Calculated properties

r2SCAN+U+rVV10 shifted to the HSE06 gap gives FePtCl6 (space group C2/c) a refractive index at long wavelengths of 2.17, an electronic permittivity of 4.71, a refractive index at 589 nm of 2.40, a birefringence at long wavelengths of 0.072, a birefringence at 589 nm of 0.161 and an onset of direct absorption at 1 per μm of 2.16 eV. r2SCAN shifted to the HSE06 gap gives Rb2CuCdF6 (space group P4/mmm) a refractive index at long wavelengths of 1.50, an electronic permittivity of 2.25, a refractive index at 589 nm of 1.51, a birefringence at long wavelengths of 0.038, a birefringence at 589 nm of 0.042 and a Abbe number of 74. r2SCAN+rVV10 shifted to the HSE06 gap gives Hg3Se2Cl2 (space group I213) a refractive index at long wavelengths of 2.40, an electronic permittivity of 5.74, a refractive index at 589 nm of 2.54, a Abbe number of 12, an onset of direct absorption at 1 per μm of 3.24 eV and a theoretical onset above band gap of 0.35 eV. r2SCAN+rVV10 shifted to the HSE06 gap gives C10H12N4O5S2Zn (space group C2/c) a refractive index at long wavelengths of 1.76, an electronic permittivity of 3.10, a refractive index at 589 nm of 1.80, a birefringence at long wavelengths of 0.205, a birefringence at 589 nm of 0.231 and a Abbe number of 28. r2SCAN+rVV10 shifted to the HSE06 gap predicts that C8H6O5Zn (space group C2/c) has a refractive index at long wavelengths of 1.78, an electronic permittivity of 3.17, a refractive index at 589 nm of 1.84, a birefringence at long wavelengths of 0.348, a birefringence at 589 nm of 0.410 and a Abbe number of 18. r2SCAN+rVV10 shifted to the HSE06 gap gives Cs3CeHo2Te6 (space group C2/m) a refractive index at long wavelengths of 2.33, an electronic permittivity of 5.43, a refractive index at 589 nm of 2.49, a birefringence at long wavelengths of 0.093, a birefringence at 589 nm of 0.143 and an onset of direct absorption at 1 per μm of 3.08 eV. r2SCAN+U shifted to the HSE06 gap gives NaBiNiO4 (space group Imma) a refractive index at long wavelengths of 2.06, an electronic permittivity of 4.23, a refractive index at 589 nm of 2.16, a birefringence at long wavelengths of 0.182, a birefringence at 589 nm of 0.213 and an onset of direct absorption at 1 per μm of 2.92 eV. r2SCAN+rVV10 shifted to the HSE06 gap gives Tl2HgReCl8 (space group P-1) a refractive index at long wavelengths of 1.99, an electronic permittivity of 3.94, a refractive index at 589 nm of 2.06, a birefringence at long wavelengths of 0.106, a birefringence at 589 nm of 0.117 and a Abbe number of 15. r2SCAN shifted to the HSE06 gap with spin–orbit coupling gives Cs3Ca2PbF9 (space group P-3m1) a refractive index at long wavelengths of 1.57, an electronic permittivity of 2.48, a refractive index at 589 nm of 1.59, a birefringence at long wavelengths of 0.000, a birefringence at 589 nm of 0.000 and a Abbe number of 52. r2SCAN shifted to the HSE06 gap gives K2Mg2Ge2O7 (space group P-31m) a refractive index at long wavelengths of 1.72, an electronic permittivity of 2.96, a refractive index at 589 nm of 1.74, a birefringence at long wavelengths of 0.032, a birefringence at 589 nm of 0.034 and a Abbe number of 52. r2SCAN shifted to the HSE06 gap gives Sr6Au2N3Cl (space group P-3m1) a refractive index at long wavelengths of 2.72, an electronic permittivity of 7.39, a refractive index at 589 nm of 3.29, a birefringence at long wavelengths of 0.014, a birefringence at 589 nm of 0.431 and an onset of direct absorption at 1 per μm of 1.31 eV. r2SCAN+rVV10 shifted to the HSE06 gap gives C24H34Cl4N2O4Ti (space group P-1) a refractive index at long wavelengths of 1.83, an electronic permittivity of 3.34, a refractive index at 589 nm of 1.94, a birefringence at long wavelengths of 0.324, a birefringence at 589 nm of 0.424 and a Abbe number of 6.4.